With r2SCAN on HSE06 geometries, we obtain for Ca on Hf's site next to N on O's site in monoclinic HfO2 (P21/c) (charge -2, spin 1/2, on the O site with 4 Hf at a mean 2.20 Å, about C1 symmetry, nucleus: Hf with 6 O at 2.08 to 2.24 Å and 1 N at 2.19 Å, 2.19 Å from the atom with the most spin) a N↑ − N↓ in the atom's Voronoi cell of -0.008 electrons.
Calculations on a CH₃I surface species on NiSi(010) with Ni and Si in the outermost layer (axis lengths b < a < c) with optB88-vdW//rev-vdW-DF2 (remark: the same calculation in rev-vdW-DF2 missed its lab check on binding energies) yield an adsorption Gibbs free energy ΔG_ads(T, p) at T = 200 °C and p = 10 Pa, harmonic approximation of 0.43 eV, an adsorption Gibbs free energy ΔG_ads(T, p) at T = 300 °C and p = 10 Pa, harmonic approximation of 0.65 eV and an adsorption Gibbs free energy ΔG_ads(T, p) at T = 400 °C and p = 10 Pa, harmonic approximation of 0.86 eV.
With r2SCAN ΔSCF on r2SCAN+rVV10 geometries, we obtain for a surface Si atom (bonded to 2 Si and Ge, and to O of the adsorbate; 0.7 Å below the adsorbate-free surface's top heavy atom) beside intact adsorbed H2O on uncovered (100) face of Si₀.₅Ge₀.₅, reconstructed into asymmetric dimers with primitive (2×2) periodicity (surface concentration Γ = 0.82 nm⁻²) (remark: one random arrangement of the alloy) a Si 2p3/2 binding energy (referenced to the vacuum level of the adsorbate-free surface, calibrated to one measured line) of 105.06 eV, a XPS chemical shift of Si 2p3/2 from the substrate component of 0.85 eV, an initial-state component of the Si 2p3/2 binding energy shift with respect to the substrate line of 0.70 eV and a final-state term of ΔEB(Si 2p3/2) relative to the substrate peak of 0.15 eV.
With ωB97M-V/SMD//B3LYP-D4, we obtain for the fifth transition state in the aqueous cleavage of the Si-N bond of Si(CH3)(NH2)2-NHSiH3 (a cluster model of SiCN) by H2F3⁻ (3 further explicit waters, etchant at 1 mol/L, associative path; at this point: H transfer) a WBI of the Si–N bond to the leaving group of 0.40, a net atomic charge of the silicon centre from intrinsic atomic orbitals of 1.73 e and a q_IAO(leaving N) of -0.95 e.
With r2SCAN+rVV10, we obtain for an O atom (bonded to C and Hf, and to Si of the surface) of intact adsorbed Hf(MeCp)2Me(OMe) on SiO₂ (amorphous, 4.1 surface F per nm²) (surface concentration Γ = 0.69 nm⁻²) (remark: one small patch, and a learned potential made the glass; the surface is metastable, as it has a lower form; partly dissociated, with a bond stretched by over 18%) a length of the O–C bond of 1.43 Å, a length of the O–Hf bond of 2.34 Å, an oxygen–silicon bond distance to the surface of 1.71 Å and a height above the topmost non-hydrogen atom of the adsorbate-free surface of -0.2 Å.
Calculations on the band of the torsion of CH3 bonded to N (the higher in wavenumber of 2 such; 6 modes per cell) at the reacting site after the step Ta(NMe2)5 → Ta(NMe2)4* + NMe2* on bare ruthenium (0001) substrate (cell area 1.0 nm²) with r2SCAN+rVV10 (remark: such values missed their lab check in r2SCAN+rVV10; the product may have lower forms) yield an intensity-weighted mean harmonic frequency of 384 cm-1 and a harmonic wavenumber with deuterium substituted for hydrogen of 304 cm-1.
With LC-ωPBE-D3(BJ)/SMD//B3LYP-D4, we obtain for the aqueous-phase hydrolysis of the Al-N linkage by water in the Al(OH)₂(H₂O)-NHAl(OH)₂(H₂O) cluster representing AlN (hydrolysis in pure H₂O, 3 explicit waters in addition to the reactants) (remark: this method missed its lab check; the metal has fewer neighbors than in many solids, so may react far more easily than its film; the metal may hold too few waters; ωB97M-V's barriers on metals are below measured ones; forms with a further bridge, which can be much lower, were left out) a ΔG‡(25 °C, largest rise from reactants or any earlier minimum) of 59.1 kJ mol⁻¹ and a common logarithm of the transition-state theory (TST) rate per bond per second in pure water at 25 °C of 2.4.
With hybrid DFT (HSE06), we obtain for a C dangling bond (backed by three Si, a C adatom over a second-layer C) with added Cl near the interface of SiO2 on the polar faces of 4H-SiC (0.4 Å into the amorphous SiO₂ from interface 1, the Si face (0001) of 4H-SiC against SiO₂) (remark: one site in one model; shallow levels aren't counted; a lower structure may be missing; the passivant also bonds to other atoms; the defect moves or rebonds away from this site) a lowest-formation-energy charge state with the Fermi level at the valence band edge of 4H-SiC of 2 e and a q(EF = EC), 4H-SiC of 0.00 e.
With PBEsol on HSE06 geometries, we obtain for hafnium substituting for aluminum paired with hafnium substituting for aluminum in alpha-aluminium oxide (charge 0, spin 1, about Ci symmetry, nucleus: Al with 6 O at 1.84 to 1.99 Å, 3.27 Å from the atom with the most spin, mean of 2 alike) (remark: the ground state is unsure; the isotropic part lacks core polarization) an isotropic ²⁷Al HFCC of 16.1 MHz and a ²⁷Al anisotropic hyperfine constant b (A∥ = a + 2b) of 0.51 MHz.
Calculations on an O atom (bonded to 1 In and 2 Ga; 2.84 Å from the defect) at an O vacancy holding one H (charge +1; as H on metal; the missing O was bonded to 1 In and 2 Ga; nearest metals Ga at 1.7 Å, In at 2.0 Å, Ga at 2.6 Å, Ga at 3.3 Å and In at 3.4 Å) in amorphous In-Ga oxide (In:Ga = 1:2) with DFT (r2SCAN) (remark: not checked against measurements; a learned potential made the glass; without the cell's charged background, about 0.2 eV higher per unit of positive charge; with the core hole its sign may differ) yield an initial-state O 1s binding energy relative to the average for oxygen in the defect-free film of 0.92 eV and an initial-state contribution to the O 1s binding energy shift, referenced to the same atom with no defect present of 0.37 eV.
With DFT (r2SCAN), we obtain for polar orthorhombic (Pca21) ZrO2 with Ho on 6.25% of the cation sites and compensating vacancies on 1.56% of the O sites (stress-free, one quasi-random Zr30Ho2O63 cell, uniform polarization reversal through the tetragonal structure) (remark: not checked against measurements) a ferroelectric switching barrier of 30.9 meV per formula unit, a ΔE between final and initial polarization states, E_final − E_initial, with dopants kept on their original sites of 13.7 meV per formula unit and a c-axis spontaneous polarization, half the polarization change on switching of 46.4 μC/cm2.
Calculations on phosphorus on the indium site paired with phosphorus on the indium site in zinc-blende indium(III) phosphide (F-43m, cubic) (ground-state structure at each charge state q) with DD-r2SCAN yield a (2+/0) transition level above the valence band of 1.13 eV, a dε(+2/0)/dP, referenced to the VBM of 9 meV/GPa and a pressure dependence of the (+2/0) level depth below EC, d(EC − ET)/dP of 79 meV/GPa.
Calculations on a Zn atom (bonded to 4 O; 2.37 Å from the defect) at interstitial H (charge +1; as a hydroxyl; nearest metals Zn at 2.3 Å, Ga at 2.3 Å, Zn at 2.4 Å, Ga at 2.6 Å and Ga at 2.6 Å) in amorphous gallium zinc oxide with an atomic Ga:Zn ratio of 1:1 with DFT (r2SCAN) (remark: such values missed their lab check; a learned potential made the glass) yield an electric quadrupole interaction constant C_Q(⁶⁷Zn) of 27.3 MHz and an EFG asymmetry parameter η of 0.23.
With r2SCAN+rVV10, we obtain for N-doped Pca2₁ ZrO₂ with N substituting on 3.12% of the anion sublattice and compensating O vacancies on 1.56% of O sites ((001) orientation, 0% equibiaxial strain, Zr₃₂O₆₁N₂ simulation cell, homogeneous switching through the tetragonal (T) phase) a V/N_cation at the transition state of 34.04 Å³ and a computed electronic band gap (at the transition state) of 3.8 eV.
With rev-vdW-DF2, we obtain for the reaction Al(CH3)2Cl* → Al(CH3)Cl* + CH3* on Al/Ni-terminated NiAl(110) precovered with 2.4 acac per nm² (1.64 nm² cell, acac: acetylacetonate) (remark: the saddle has no imaginary mode on a rigid slab) a TS Al···C distance (bond cleavage) of 3.15 Å, a Bader charge on the adsorbate in the transition state (net) of -0.39 e and a ZPE correction to Ea,fwd of -0.02 eV.
Calculations on a surface Al atom (bonded to 3 N, and to O of the adsorbate; 1.8 Å below the adsorbate-free surface's top heavy atom; Al-N 1.88 to 1.89 Å, Al-adsorbate O 1.77 Å) beside intact adsorbed acetylacetone (enol) on AlN(0001) with a 3:4 ratio of adsorbed F to top-layer Al (surface concentration Γ = 1.00 nm⁻²) with r2SCAN ΔSCF on r2SCAN+rVV10 geometries (remark: its lab check passed, but had no case like this; the slab has an unscreened polarization field; the slab's own field lowers the top's lines by roughly 0.55 eV against the substrate's; its calibration, in a metal, may not carry over; a bond of the surface opens) yield an Al 2p3/2 binding energy (referenced to the vacuum level of the adsorbate-free surface, calibrated to one measured line) of 80.04 eV.